{"formula": "Zn2Si", "sg": "R-3m", "xc": "HISS", "density of states within about 0.2 eV of the Fermi level [states/eV per atom]": 0.248}
{"formula": "CaZrZnGa", "sg": "F-43m", "xc": "PBEsol", "density of states within about 0.2 eV of the Fermi level [states/eV per atom]": 0.783, "mean Fermi velocity [10⁵ m/s]": 3.297, "shear modulus (Hill average) [GPa]": 39.19, "Young's modulus (Hill average) [GPa]": 99.89, "elastic constant C11 [GPa]": 102.8, "elastic constant C12 [GPa]": 59.29}
{"formula": "Ge5C3", "sg": "Cm", "case": "-1% biaxial strain in the (001) plane", "xc": "LDA", "density of states within about 0.2 eV of the Fermi level [states/eV per atom]": 0.111, "energy relative to the unstrained cell [meV/atom]": 2.236, "mean in-plane stress, positive in tension [GPa]": -2.291}
{"formula": "ScSi2", "sg": "P6/mmm", "xc": "r2SCAN", "density of states within about 0.2 eV of the Fermi level [states/eV per atom]": 0.593, "mean Fermi velocity [10⁵ m/s]": 6.188}
{"formula": "Ra2YMoO6", "sg": "Fm-3m", "xc": "PBEsol", "density of states within about 0.2 eV of the Fermi level [states/eV per atom]": 0.349, "shear modulus (Hill average) [GPa]": 82.17, "Young's modulus (Hill average) [GPa]": 208.3, "elastic constant C11 [GPa]": 287.9, "elastic constant C12 [GPa]": 79.84, "elastic constant C44 [GPa]": 70.14}
{"formula": "HfNiCuIn", "sg": "F-43m", "xc": "WC", "density of states within about 0.2 eV of the Fermi level [states/eV per atom]": 0.418, "mean Fermi velocity [10⁵ m/s]": 4.390}
{"formula": "ZrMoSe3Te", "sg": "P3m1", "case": "+0.5% biaxial strain in the (0001) plane", "xc": "rVV10", "density of states within about 0.2 eV of the Fermi level [states/eV per atom]": 0.438, "energy relative to the unstrained cell [meV/atom]": 0.401, "mean in-plane stress, positive in tension [GPa]": 0.545}
{"formula": "Ti2CuAg3", "sg": "P-6m2", "xc": "HSE03", "density of states within about 0.2 eV of the Fermi level [states/eV per atom]": 0.636}
{"formula": "Ag2HgPbTe4", "sg": "I-42m", "xc": "r2SCAN", "density of states within about 0.2 eV of the Fermi level [states/eV per atom]": 0.226}
{"formula": "Ba2Ag3P", "sg": "Pmm2", "xc": "PBEsol", "density of states within about 0.2 eV of the Fermi level [states/eV per atom]": 0.413, "shear modulus (Hill average) [GPa]": 20.78, "Young's modulus (Hill average) [GPa]": 54.41, "Drude plasma energy (mean over directions) [eV]": 3.247, "resistivity times mean free path, ρλ (mean over directions) [10⁻¹⁶ Ω m²]": 24.79, "Poisson's ratio (Hill average)": 0.309}
{"formula": "infinite-layer CaCuO2", "case": "+1.5% uniaxial strain along [110], other dimensions held", "xc": "r2SCAN", "density of states within about 0.2 eV of the Fermi level [states/eV per atom]": 0.176, "mean Fermi velocity [10⁵ m/s]": 6.713, "energy relative to the unstrained cell [meV/atom]": 2.978, "uniaxial stress, positive in tension [GPa]": 5.420}
{"formula": "HfTiGe4", "sg": "Amm2", "case": "+1.2% biaxial strain in the (001) plane", "xc": "r2SCAN", "density of states within about 0.2 eV of the Fermi level [states/eV per atom]": 0.306, "energy relative to the unstrained cell [meV/atom]": 3.806, "mean in-plane stress, positive in tension [GPa]": 2.848}
{"formula": "FeVF6", "sg": "Fm-3m", "case": "on the lattice of FeNbF6", "xc": "r2SCAN", "remark": "doubtful: the cells may be in different spin or electronic states, so their differences needn't come from the stated change", "density of states within about 0.2 eV of the Fermi level [states/eV per atom]": 1.506, "spin polarisation near the Fermi level [%]": 35.66}
{"formula": "TaPt2", "sg": "Immm", "case": "at 12 GPa", "xc": "r2SCAN", "density of states within about 0.2 eV of the Fermi level [states/eV per atom]": 0.465, "mean Fermi velocity [10⁵ m/s]": 6.745}
{"formula": "delta-Al3Ni2", "case": "-1% uniaxial strain along [11-20]", "xc": "mBEEF", "density of states within about 0.2 eV of the Fermi level [states/eV per atom]": 0.250, "energy relative to the unstrained cell [meV/atom]": 0.956, "uniaxial stress, positive in tension [GPa]": -2.225}
{"formula": "VPt", "sg": "P4/mmm", "case": "+1% uniaxial strain along [001]", "xc": "HSE06", "density of states within about 0.2 eV of the Fermi level [states/eV per atom]": 0.419, "mean Fermi velocity [10⁵ m/s]": 7.074, "energy relative to the unstrained cell [meV/atom]": 1.404, "uniaxial stress, positive in tension [GPa]": 3.775}